| Formula | Space group | Method | Result | lab value |
|---|---|---|---|---|
| Ac2O2Te | Amm2, No. 38 | r2SCAN+rVV10 | density 7.79 g/cc; formation energy ΔE_cp relative to the most competing phases 73 meV/atom; cohesive energy per atom 6.43 eV atom⁻¹ | - |
| WTeO5 | P2_1, No. 4 | DFT-r2SCAN | density 5.97 g/cc; formation energy ΔE_cp relative to the most competing phases 24 meV/atom; cohesive energy per atom 5.24 eV atom⁻¹ | - |
| K2BaSnS4 | Cm | r2SCAN+rVV10 | density 3.48 g/cc; formation energy ΔE_cp relative to the most competing phases -2 meV/atom; cohesive energy per atom 3.93 eV atom⁻¹ | K2BaSnS4 (trigonal): density = 3.295 g/cm³ (153 K, calculated from the unit cell, X-ray) |
| Ac2PdPt | Amm2 | DFT-r2SCAN | density 11.19 g/cc; cohesive energy per atom 5.25 eV atom⁻¹; DOS at the Fermi level 0.632 per eV per atom | - |
| LiB13C2 | Imma, No. 74 | DFT-r2SCAN | density 2.32 g/cc; formation energy ΔE_cp relative to the most competing phases -19 meV/atom; cohesive energy per atom 6.28 eV atom⁻¹ | - |
| BeTeCl2 | I-4m2 | r2SCAN+rVV10 | density 3.78 g/cc; formation energy ΔE_cp relative to the most competing phases 55 meV/atom; cohesive energy per atom 3.48 eV atom⁻¹; DOS at the Fermi level 0.13 per eV per atom | - |
| Ba-Ca-Pd compound BaCaPd | Pnma, No. 62 | DFT-r2SCAN | density 4.86 g/cc; cohesive energy per atom 3.20 eV atom⁻¹; DOS at the Fermi level 0.393 per eV per atom | - |
| Cu2MgTe2 (copper magnesium telluride) | P-3m1, No. 164 | r2SCAN+rVV10 | density 6.28 g/cc; formation energy ΔE_cp relative to the most competing phases 103 meV/atom; cohesive energy per atom 3.37 eV atom⁻¹ | - |